{"formula": "Hf3Ti3O", "sg": "#8", "case": "Zr substituting for Hf (Zr(Hf)) (site 2 of 2), 16.7% Zr-doped", "xc": "DFT-LDA", "density of states within about 0.4 eV of the Fermi energy [states/eV per atom]": 0.903}